DFT results

Task: estimate the r2SCAN result for Ga on Si's site in diamond cubic Si (space group Fd-3m) (charge -1).
Answer: Ga self-force constant (same in all directions) 11.3 eV/Å²

Task: estimate the r2SCAN result for Ga at the C position (GaC) in beta-SiC (q = +2, spin state 2S = 3).
Answer: Ga self-force constant (same in all directions) 16.0 eV/Å²

Q: What does r2SCAN give for Ga on Sn's site in rutile SnO2 (space group P42/mnm) (charge -1)?
A: The on-site force constant of Ga along the softest direction is 11.3 eV/Å², the on-site force constant of Ga along the intermediate principal axis is 12.0 eV/Å² and the on-site IFC of Ga (stiffest axis) is 18.8 eV/Å².